DFT results

VNbTiHfO8 [Cm, No. 8]
functional: PBE+rVV10L
magnetization M: 0.2 μ_B/atom

Ti2CrN3 [Immm]
functional: DFT (r2SCAN)
magnetization M: 0.3 μ_B/atom